DFT results

* Sr2Cu in I4/mcm, Mn substituting for Cu, 1 in 8: LDA substitution energy 1.61 eV
* iron trigallide in P4₂/mnm, Mn on the Fe site, 1 in 8: AM05 (remark: doubtful: it includes the strain energy of another functional's geometry) substitution energy 0.58 eV
* ScCuZrSe4 in Imma, Sr substituting for Sc, 1 in 4: PET-MAD-S 1.6 (machine-learned potential) substitution energy 1.06 eV
* MgCd₅S₂Te₄ in P3m1, Sb on the Te site (site 3 of 4), 1 in 12: PBEsol substitution energy 1.48 eV
* Cu₃PS₂Se₂ in Pmn2₁, Te on the Se site (site 1 of 2), 1 in 8: vdW-DF-C09 (remark: doubtful: it includes the strain energy of another functional's geometry) substitution energy 0.67 eV
* Ba₂TiNbO₆ in Fm3̄m, Cd on the Ti site, 1 in 4: PBEsol substitution energy 5.11 eV
* Sr₃Cu₄As₄ in P3̄m1, Ba on the Sr site (site 2 of 2), 1 in 9: LDA (remark: doubtful: it includes the strain energy of another functional's geometry) substitution energy 0.28 eV
* SrLa2AlO in P2/m, B substituting for O, 1 in 6: optB88-vdW (remark: doubtful: it includes the strain energy of another functional's geometry) substitution energy 7.42 eV